{"compound": "YTe", "space_group": "P-6m2", "method": "DFT-PBEsol", "net magnetic moment μ [μB per atom]": 0.34}
{"compound": "Sr2VN3", "space_group": "C2/c", "method": "DFT-r2SCAN", "net magnetic moment μ [μB per atom]": 0.00}
{"compound": "ScH3", "space_group": "Fm-3m", "method": "DFT-r2SCAN", "net magnetic moment μ [μB per atom]": 0.00}
{"compound": "Ti3Be4B4", "space_group": "I4/mmm", "method": "DFT-PBEsol", "net magnetic moment μ [μB per atom]": 0.00}
{"compound": "HgPdPt3S5", "space_group": "C2", "method": "r²SCAN+rVV10", "net magnetic moment μ [μB per atom]": 0.00}
{"compound": "Li2Mo3Ir15", "space_group": "C2/m", "method": "DFT-PBEsol", "net magnetic moment μ [μB per atom]": 0.00}
{"compound": "double perovskite Pb2MgTeO6", "space_group": "R-3", "method": "DFT-r2SCAN", "net magnetic moment μ [μB per atom]": 0.00}
{"compound": "half-Heusler TiNiSn", "method": "DFT-r2SCAN", "net magnetic moment μ [μB per atom]": 0.00}
{"compound": "Li2NiP", "space_group": "P63/mmc", "method": "DFT-PBE", "net magnetic moment μ [μB per atom]": 0.00}
{"compound": "BiOF", "space_group": "Pnma", "method": "r²SCAN+rVV10", "net magnetic moment μ [μB per atom]": 0.00}
{"compound": "BaSr3As2", "space_group": "P-3m1", "method": "DFT-r2SCAN", "net magnetic moment μ [μB per atom]": 0.00}
{"compound": "Na3LiTi2O6", "space_group": "C2/c", "method": "DFT-HSE06", "net magnetic moment μ [μB per atom]": 0.00}
{"compound": "Sc4H7", "space_group": "P-43m", "method": "DFT-r2SCAN", "net magnetic moment μ [μB per atom]": 0.00}
{"compound": "CsCl3", "space_group": "I4/mcm", "method": "r²SCAN+rVV10", "net magnetic moment μ [μB per atom]": 0.00}
{"compound": "LaRh3Ga2", "space_group": "P6/mmm", "method": "DFT-r2SCAN", "net magnetic moment μ [μB per atom]": 0.00}
{"compound": "BaPb(CO3)2", "space_group": "Pm", "method": "DFT-r2SCAN", "net magnetic moment μ [μB per atom]": 0.00}